First-principles data

At the PBEsol level, Cu2CaO3 in No. 65 shows an electronic density of states near the Fermi level (within about 0.2 eV) of 0.332 states/eV per atom. At the HSE06 level, FeZrH in No. 51 shows an electronic density of states near the Fermi level (within about 0.2 eV) of 0.259 states/eV per atom, a spin polarization ratio near the Fermi energy of 18.81 % and a maximum local spin moment of 1.869 μB. According to LDA, Pd5Ag2Sb in I4/mmm has an electronic density of states near the Fermi level (within about 0.2 eV) of 0.442 states/eV per atom. According to optB86b-vdW, Ta3TiC2Pb2 in No. 156 has an electronic density of states near the Fermi level (within about 0.2 eV) of 0.459 states/eV per atom. At the TM level, AlHgZr2 in No. 123 shows an electronic density of states near the Fermi level (within about 0.2 eV) of 0.753 states/eV per atom and a Fermi-surface average of vF of 3.858 10⁵ m/s. At the PBEsol level, LaCoPtSi2 in P4/nmm (on the lattice of LaIrPtSi2) shows an electronic density of states near the Fermi level (within about 0.2 eV) of 0.558 states/eV per atom, a spin polarization ratio near the Fermi energy of 15.13 %, a G_Hill of 55.79 GPa, a VRH-averaged elastic modulus E of 144.8 GPa, an elastic tensor component C11 of 207.4 GPa and an elastic tensor component C12 of 64.32 GPa. According to mBEEF, InSb in No. 187 has an electronic density of states near the Fermi level (within about 0.2 eV) of 0.494 states/eV per atom and a Fermi-surface average of vF of 11.92 10⁵ m/s. According to PBEsol, Pt3Co3Fe in No. 8 (keeping the FeCo3Ni3 lattice) has an electronic density of states near the Fermi level (within about 0.2 eV) of 1.300 states/eV per atom, a spin polarization ratio near the Fermi energy of 9.37 % and a maximum local spin moment of 2.036 μB.